Ag$_{5}$S$_{2}$Cl [C2/m, #12] by HSE06 => mean S-site bond distance (CN = 5) 2.481 angstrom
Ga2In2B2AsSb5 [Pmm2], at 4.5 GPa by HSE06 => calculated lowest direct band-gap energy E$_{dir}$ 0.549 eV
Hf6VSb2 [P-62m], at 3 GPa by BEEF-vdW => volume 20.8 A^3/atom
Co$_{5}$Al$_{2}$In intermetallic [Cmmm, #65] by PET-OMat-S (machine-learned potential) => softest optical mode frequency at q = 0 (negative if unstable) 114.8 cm⁻¹
Zr3ZnP [Cmcm] by r2SCAN (remark: doubtful: it relaxed to a cell whose proportions differ from the given one's by over 8%) => incompressibility 112 GPa
bismuth sulfide Bi$_{3}$S$_{4}$ [R-3m, #166], biaxial ε$_{∥}$ = -0.8%, (0001) plane by HSE06+D3(BJ) => calculated band gap 0.00 eV
Sr2Au4AgSn3 [P-4m2] by r²SCAN+rVV10 => density of states within about 0.2 eV of the Fermi energy 0.339 states/eV per atom
Mo$_{2}$Ru$_{3}$Ni$_{3}$ intermetallic [P-6m2, #187] by PET-OMat-S (machine-learned potential) => incompressibility 252 GPa
Au$_{2}$AgSn$_{4}$ intermetallic [R-3m, #166] by HSE06 => calculated band gap 0.00 eV
Zn5S3Se2 [R3m], -1.5% uniaxial strain along [0001] by mBJ => hole effective mass (harmonic mean over directions) 0.571 m₀
ZnRhTe [F-43m], -1.2% biaxial strain in the (110) plane by r2SCAN => density of states within about 0.2 eV of the Fermi energy 0.442 states/eV per atom, mean Fermi velocity ⟨v$_{F}$⟩ 6.519 10⁵ m/s, E(ε) − E(0) 2.135 meV/atom, mean in-plane stress (negative in compression) -1.483 GPa
C5OsSe5 [C2/c], on the lattice of C5FeSe5 by GW (G₀W₀@r²SCAN) => calculated lowest direct band-gap energy E$_{dir}$ 2.202 eV
KNa2AsO4 [I-42m] by PBEsol (remark: without LO-TO splitting) => highest Γ-point phonon frequency 775 cm⁻¹
scandium gallium antimonide Sc$_{2}$GaSb [Cmcm, #63] by HSEsol => density of states within about 0.2 eV of the Fermi energy 0.325 states/eV per atom
beta-manganese(IV) oxide, biaxial ε$_{∥}$ = -0.75%, (001) plane by TASK => magnetic moment 0.00 μB per atom
scandium cobalt antimonide Sc$_{5}$Co$_{4}$Sb [P4/mmm, #123], alternating spin-up and spin-down (110) planes by PBEsol+SOC (remark: doubtful) => calculated band gap 0.00 eV
hafnium oxide HfO$_{3}$ [Cmcm, #63], biaxial ε$_{∥}$ = +1%, (010) plane by HSE06+BSE => E$_{B}$ of the lowest-lying direct exciton 2.026 eV, reflectance at 589 nm 10.92 %, index of refraction n for 589 nm light 1.987
ZrGeO$_{4}$ (zirconium orthogermanate) [P4/nbm, #125], +2% (001) biaxial strain, out-of-plane dimension fixed by DSH => calculated lowest direct band-gap energy E$_{dir}$ 6.302 eV
iron aluminum germanide Fe$_{2}$AlGe [Fmm2, #42], alternating spin-up and spin-down (001) planes by r2SCAN => calculated band gap 0.00 eV
ruthenium nickel silicide RuNi$_{3}$Si$_{2}$ [P-6m2, #187] by PBEsol => formation energy from the elements -0.46 eV atom⁻¹
C$_{5}$FeO$_{5}$ [C2/c, #15] by LDA => CBM effective mass 5.04 m₀
cesium silver rhodium chloride Cs$_{2}$AgRhCl$_{6}$ [Fm-3m, #225] by rSCAN => median of the energy distribution of optical transitions 4.837 eV
SbSBr (antimony sulfide bromide) [P3m1, #156] by TM => onset energy of strong light absorption (abs. coeff. 10/μm) 1.837 eV, reflectance at 589 nm 33.41 %, index of refraction n for 589 nm light 3.631, optical extinction coefficient at a wavelength of 589 nm 0.604, index of refraction n for 193 nm light 1.027, optical extinction coefficient at a wavelength of 193 nm 2.032
C$_{5}$H$_{5}$ClIN [P2$_{1}$/m, #11] by GW (G₀W₀@r²SCAN) => calculated band gap 4.65 eV
C10Br22 [P-1] by PBEsol+D3 => density of states within about 0.4 eV of the Fermi energy 0.160 states/eV per atom
thoreaulite (Ta$_{2}$SnO$_{6}$), under an applied pressure of 20 GPa by HSE06 => maximum first-shell Ta–neighbour separation r$_{max}$ 2.059 angstrom, volumetric change -18.48 %
iridium lithium copper germanide Ir$_{8}$Li$_{3}$CuGe$_{4}$ [I4/mmm, #139] by r2SCAN => density of states within about 0.4 eV of the Fermi energy 0.282 states/eV per atom
rutile-type iridium(IV) oxide, +2.25% [100]/[001] shear strain by r²SCAN+SOC => density of states within about 0.2 eV of the Fermi energy 0.456 states/eV per atom, E(ε) − E(0) 1.942 meV/atom, σ$_{shear}$ 2.595 GPa
C$_{6}$H$_{4}$ClNO$_{2}$ [P-1, #2] by LDA => hole effective mass (harmonic mean over directions) 2.257 m₀
L12 VRh$_{3}$, biaxial ε$_{∥}$ = -1.6%, (001) plane by HSE06 => mean Fermi velocity ⟨v$_{F}$⟩ 7.410 10⁵ m/s
Pd$_{7}$Pb intermetallic [Fm-3m, #225] by r²SCAN+rVV10 => density of states within about 0.2 eV of the Fermi energy 1.187 states/eV per atom
ZrSnPtS6 [P3m1] by r²SCAN+rVV10 => CBM effective mass 0.59 m₀